Relaxed structures from a DFT study of a free-standing (011) film of 8 cation layers cut from monoclinic (P21/c) Hf0.5Zr0.5O2; Hf and Zr in alternate planes, with 3 × (O replaced by 2 F) on each face per 38 Å² cell

They can include metastable forms, forms that only their symmetry keeps from distorting, and reference structures, such as a clean host or a free molecule. Many lattices were held, and may come from another functional. Learned potentials proposed many of the starting structures, and made any amorphous part.

A film (12 F, 8 Hf, 26 O and 8 Zr atoms), relaxed in r2SCAN+rVV10:
54
Lattice="5.1073 0 0 0.8419 7.3607 0 0 0 30.6" pbc="T T F"
F 1.93 4.544 7.005
F 1.486 1.19 7.203
F 3.553 0.381 8.643
F 4.226 5.239 8.673
F 0.581 3.03 8.84
Zr 2.194 4.689 8.85
Hf 1.719 1.206 9.077
O 1.681 6.629 9.188
O 2.974 2.89 9.523
Zr 5.051 6.668 10.358
O 0.191 1.259 10.627
Hf 4.543 3.148 10.785
O 0.847 4.653 10.75
F 3.401 5.281 10.832
O 2.659 0.549 10.969
O 3.268 3.394 12.297
O 5.767 6.647 12.363
Zr 1.381 0.755 12.525
O 0.614 2.777 12.65
Hf 1.764 4.729 12.784
O 2.997 6.263 13.279
O 2.945 1.251 13.777
Zr 4.196 2.809 14.132
O 5.329 4.811 14.266
Hf 4.624 6.788 14.429
O 0.227 0.876 14.518
O 2.578 4 14.623
O 3.393 7.111 15.985
O 4.931 2.875 16.139
Zr 1.374 4.336 16.206
O 5.772 6.336 16.361
Hf 0.949 0.952 16.505
O 2.227 2.484 16.852
O 3.024 4.83 17.339
Zr 4.222 6.393 17.85
O 4.527 1.012 17.974
Hf 3.781 3.003 18.108
O 1.857 0.353 18.316
O 5.339 4.465 18.293
O 2.497 3.209 19.65
F 2.619 5.809 19.779
Zr 0.622 0.636 19.861
O 5.169 6.463 19.909
O 4.968 2.528 20.002
Hf 0.962 4.456 20.263
O 2.197 0.865 21.109
O 4.351 4.51 21.442
Zr 3.453 2.58 21.587
Hf 3.823 6.434 21.745
F 4.569 0.715 21.826
F 1.83 5.868 21.934
F 1.579 3.386 21.972
F 3.676 2.625 23.459
F 4.064 6.565 23.595
